With hybrid DFT (HSE06), we obtain for KAg3ZrSe2S2 (space group Cmm2, No. 35) (+3% biaxial strain in the (001) plane, other dimensions held) a calculated min. direct gap of 2.935 eV, a directionally averaged hole effective mass (harmonic mean) of 0.860 m_e, an E(ε) − E(0) of 9.905 meV/atom and an average in-plane stress (tensile positive) of 1.753 GPa.
Calculations on MgGa2Se2S2 (space group C2, No. 5) with DD-r2SCANH yield a calculated min. direct gap of 3.078 eV.
With DFT (PBEsol), we obtain for Mn4Co8SnPb3 (space group Pm-3m) a lattice constant a of 5.980 Å, a D_calc of 11.12 g/cm^3, a ⟨d_NN⟩ of 2.571 Å, a minimum first-shell distance around Co of 2.552 Å and a d_max from Co to its first coordination shell of 3.034 Å.
Calculations on iron aluminum germanide (Fe3AlGe2) (space group P6/mmm, No. 191) (spins ferromagnetic) with WC yield a mean density of states in a window of roughly ±0.4 eV centred on E_F of 0.631 states/eV per atom, a spin polarization around the Fermi energy of -54.34 % and a highest spin magnetic moment among all atomic sites of 1.447 μ_B.
With DFT (PBEsol), we obtain for iron germanide (Fe9Ge) (space group C2/m, No. 12) (+0.8% uniaxial strain along [001]) a spin polarization around the Fermi energy of -5.35 %, a highest spin magnetic moment among all atomic sites of 2.407 μ_B, an E(ε) − E(0) of 0.776 meV/atom and a σ_uniaxial (tensile > 0) of 2.566 GPa.
Calculations on iridium rhodium silicide (IrRhSi2) (space group P21/m, No. 11) (-0.5% biaxial strain in the (010) plane) with optB88-vdW (remark: doubtful: the average over energy may be far from the value at the Fermi level itself, and can even change the other way) yield a mean density of states in a window of roughly ±0.2 eV centred on E_F of 0.361 states/eV per atom.
Calculations on Cr4Al23 intermetallic (space group P63/mmc, No. 194) with DFT (PBEsol) (remark: without LO-TO splitting) yield a highest optical phonon frequency at Γ of 432 1/cm.
Calculations on TiCoGeSi (space group Pmn21) with optPBE-vdW yield a mean density of states in a window of roughly ±0.2 eV centred on E_F of 0.582 states/eV per atom.
Calculations on Al4B2N4AsP (space group Cm) with PET-OMat-S (machine-learned potential) yield a Voigt–Reuss–Hill shear modulus of 93.23 GPa, an E_VRH of 235.1 GPa, a Poisson's ratio (Voigt–Reuss–Hill average) of 0.261, a Vickers hardness (empirical model) of 14.08 GPa, a speed of sound (longitudinal, polycrystalline) of 9.098 km s⁻¹ and a polycrystalline transverse sound velocity of 5.175 km s⁻¹.
Calculations on C10H16N2O3Te4 (space group C2/c) with r2SCAN+D3(BJ) yield a ΔH_f of -0.1 eV per atom.
Calculations on Ag3ZrSe4 (space group Pmm2) with hybrid DFT (HSE06) yield a mean density of states in a window of roughly ±0.4 eV centred on E_F of 0.348 states/eV per atom.
With DFT (PBEsol), we obtain for TaMoRuCo4Rh (space group Amm2, No. 38) (+1.5% uniaxial strain along [100]) a cell volume per atom of 12 Å³ per atom.
With DFT (r2SCAN), we obtain for BaRu2SiP (space group I4mm) (-3% uniaxial strain along [001], other dimensions held) a ⟨d_NN⟩ of 2.538 Å, a minimum first-shell distance around Ru of 2.308 Å and a d_max from Ru to its first coordination shell of 2.342 Å.
With DFT (PBEsol), we obtain for La2NiCu intermetallic (space group P4/mmm, No. 123) a cell volume per atom of 22 Å³ per atom.
With revTPSS, we obtain for Zr2WCr2Mo intermetallic (space group C2/m, No. 12) (remark: doubtful: it includes the strain energy of another functional's geometry) a ΔH_f of 0.0 eV per atom.
Calculations on CrMnAl intermetallic (space group I4mm, No. 107) with RPA@r2SCAN yield a ΔH_f of -0.2 eV per atom.